Task: estimate the r2SCAN result for an In atom (bonded to 6 O; to 5 O without the defect; 2.58 Å from the defect) at interstitial H (charge -1; as a hydroxyl; nearest metals Ga at 2.4 Å, Ga at 2.4 Å, Ga at 2.5 Å, In at 2.6 Å and Ga at 2.8 Å) in amorphous mixed oxide of indium, gallium and zinc in the atomic proportions 1:4:1 (remark: such values missed their lab check, which had only other elements; a learned potential made the glass; metals trap two of the electrons, and in HSE06 such forms are almost never as stable as charge +1; includes a lasting rearrangement of the glass).
Answer: ¹¹⁵In nuclear quadrupole coupling constant (C_Q) 184 MHz and EFG asymmetry parameter η 0.47

Task: estimate the HSE06 on r2SCAN geometries result for an In atom (bonded to 6 O; 3.17 Å from the defect) at interstitial H (charge -1; as H on metal; nearest metals In at 1.9 Å, In at 2.3 Å, Ga at 3.0 Å, Ga at 3.1 Å and In at 3.2 Å) in amorphous In-Ga oxide (In:Ga = 2:1) (remark: such values missed their lab check, which had only other elements; a learned potential made the glass; usually not the lowest form at this charge).
Answer: ¹¹⁵In nuclear quadrupole coupling constant (C_Q) 217 MHz

Q: What does HSE06 on r2SCAN geometries give for an In atom (bonded to 5 O; to 6 O without the defect; 2.67 Å from the defect) at interstitial H (charge -1; as a hydroxyl; nearest metals Ga at 2.3 Å, Zn at 2.4 Å, In at 2.7 Å, Zn at 2.8 Å and In at 2.9 Å) in amorphous mixed oxide of indium, gallium and zinc in the atomic proportions 5:1:3 (remark: such values missed their lab check, which had only other elements; a learned potential made the glass; it may ionize in a larger cell; metals trap two of the electrons, and in HSE06 such forms are almost never as stable as charge +1; includes a lasting rearrangement of the glass; the sign means little, as η is near 1)?
A: The ¹¹⁵In nuclear quadrupole coupling constant (C_Q) is -204 MHz.

Task: estimate the LAK on r2SCAN geometries result for an In atom (bonded to 6 O; 2.21 Å from the defect) at an O vacancy (charge +2; the missing O was bonded to 1 In, 2 Ga and 1 Zn; nearest metals In at 2.2 Å, Ga at 2.3 Å, Ga at 2.3 Å, Zn at 2.4 Å and Ga at 3.2 Å) in amorphous In-Ga-Zn oxide (In:Ga:Zn = 1:2:1) (remark: such values missed their lab check, which had only other elements; a learned potential made the glass; includes a lasting rearrangement of the glass).
Answer: ¹¹⁵In nuclear quadrupole coupling constant (C_Q) 159 MHz

Task: estimate the r2SCAN result for an In atom (bonded to 6 O at 2.10 to 2.28 Å) (the lower in coupling of 2 such) in In$_{2}$O$_{3}$ in the amorphous phase (defect-free, quenched sample 7) (remark: such values missed their lab check, which had only other elements; a learned potential made the glass).
Answer: ¹¹⁵In nuclear quadrupole coupling constant (C_Q) -162 MHz and EFG asymmetry parameter η 0.77

Task: estimate the LAK on r2SCAN geometries result for an In atom (bonded to 4 O; 2.86 Å from the defect) at an O vacancy (charge +2; the missing O was bonded to 1 In and 2 Ga; nearest metals Ga at 2.2 Å, Ga at 2.4 Å, Ga at 2.8 Å, Ga at 2.8 Å and In at 2.9 Å) in amorphous In-Ga oxide (In:Ga = 1:5) (remark: such values missed their lab check, which had only other elements; a learned potential made the glass).
Answer: ¹¹⁵In nuclear quadrupole coupling constant (C_Q) -364 MHz

Task: estimate the r2SCAN result for an In atom (bonded to 6 O; 3.83 Å from the defect) at interstitial H (charge -1; as H on metal; nearest metals In at 1.7 Å, In at 2.3 Å, Ga at 3.0 Å, In at 3.1 Å and Ga at 3.1 Å) in a-In-Ga-O (cation ratio In:Ga = 1:2) (remark: such values missed their lab check, which had only other elements; a learned potential made the glass; usually not the lowest form at this charge).
Answer: ¹¹⁵In nuclear quadrupole coupling constant (C_Q) -254 MHz and EFG asymmetry parameter η 0.22

Task: estimate the LAK on r2SCAN geometries result for an In atom (bonded to 6 O; 3.69 Å from the defect) at interstitial H (charge -1; as a hydroxyl; nearest metals Zn at 2.3 Å, Zn at 2.4 Å, Zn at 2.4 Å, In at 2.7 Å and Zn at 2.8 Å) in a-In-Zn-O (cation ratio In:Zn = 1:3) (remark: such values missed their lab check, which had only other elements; a learned potential made the glass; it may ionize in a larger cell; metals trap two of the electrons, and in HSE06 such forms are almost never as stable as charge +1; includes a lasting rearrangement of the glass).
Answer: ¹¹⁵In nuclear quadrupole coupling constant (C_Q) 305 MHz

Q: What does HSE06 on r2SCAN geometries give for an In atom (bonded to 6 O at 2.09 to 2.23 Å) in amorphous In-Ga-Zn oxide (In:Ga:Zn = 3:2:1) (defect-free, quenched sample 4) (remark: such values missed their lab check, which had only other elements; a learned potential made the glass)?
A: The ¹¹⁵In nuclear quadrupole coupling constant (C_Q) is -186 MHz.

Q: What does HSE06 on r2SCAN geometries give for an In atom (bonded to 6 O; to 5 O without the defect; 2.91 Å from the defect) at interstitial H (charge -1; as a hydroxyl; nearest metals Zn at 2.4 Å, Zn at 2.7 Å, In at 2.7 Å, In at 2.9 Å and In at 2.9 Å) in amorphous mixed oxide of indium, gallium and zinc in the atomic proportions 3:1:1 (remark: such values missed their lab check, which had only other elements; a learned potential made the glass; metals trap two of the electrons, and in HSE06 such forms are almost never as stable as charge +1; includes a lasting rearrangement of the glass; the sign means little, as η is near 1)?
A: The ¹¹⁵In nuclear quadrupole coupling constant (C_Q) is -225 MHz.

Q: What does LAK on r2SCAN geometries give for an In atom (bonded to 5 O; 3.80 Å from the defect) at an O vacancy holding one H (charge -1; as H on metal; the missing O was bonded to 4 In; nearest metals In at 2.0 Å, In at 2.4 Å, Zn at 2.6 Å, In at 2.8 Å and In at 2.8 Å) in amorphous mixed oxide of indium, gallium and zinc in the atomic proportions 10:1:1 (remark: such values missed their lab check, which had only other elements; a learned potential made the glass; it may ionize in a larger cell; metals trap two of the electrons, and in HSE06 such forms are almost never as stable as charge +1; includes a lasting rearrangement of the glass)?
A: The ¹¹⁵In nuclear quadrupole coupling constant (C_Q) is 192 MHz.

Q: What does LAK on r2SCAN geometries give for an In atom (bonded to 6 O; 3.90 Å from the defect) at interstitial H (charge -1; as H on metal; nearest metals Zn at 1.6 Å, In at 1.9 Å, Zn at 2.1 Å, Zn at 2.6 Å and Zn at 3.2 Å) in a-In-Zn-O (cation ratio In:Zn = 1:2) (remark: such values missed their lab check, which had only other elements; a learned potential made the glass; usually not the lowest form at this charge)?
A: The ¹¹⁵In nuclear quadrupole coupling constant (C_Q) is 165 MHz.